Calculated properties

| Formula | Space group | Case | Theory | Remark | Result |
|---|---|---|---|---|---|
| vanadium disilicide | P6$_{2}$22, hexagonal | C40-type structure, fully relaxed shear deformation in the (0001)[$\bar{1}$2$\bar{1}$0] system | DFT-r2SCAN | - | length of the most stretched Si–Si bond at 0% shear strain 2.464 angstrom; length of the most stretched Si–Si bond at 1.4% shear strain 2.471 angstrom; length of the most stretched Si–Si bond at 3.5% shear strain 2.484 angstrom; length of the most stretched Si–Si bond at 7% shear strain 2.508 angstrom; length of the most stretched Si–Si bond at 10.5% shear strain 2.538 angstrom; length of the most stretched Si–Si bond at 14% shear strain 2.573 angstrom |
| silicon | Fd$\bar{3}$m, cubic | ordered substitutional alloy with Te occupying 1/16 of the Si sites, Si$_{15}$Te (R3m), uncharged cell, stretched in the [111] direction with all other strains free to relax | DFT-r2SCAN | the cell distorts with no load, and only one orientation of that was followed; a metastable form, as the cell has a lower one with no load | separation of the neighboring silicon atoms pulled apart most under tensile loading to 0% strain 2.383 angstrom; separation of the neighboring silicon atoms pulled apart most under tensile loading to 1% strain 2.398 angstrom; separation of the neighboring silicon atoms pulled apart most under tensile loading to 2.5% strain 2.422 angstrom; separation of the neighboring silicon atoms pulled apart most under tensile loading to 5% strain 2.468 angstrom; separation of the neighboring silicon atoms pulled apart most under tensile loading to 7.5% strain 2.519 angstrom; separation of the neighboring silicon atoms pulled apart most under tensile loading to 10% strain 2.585 angstrom |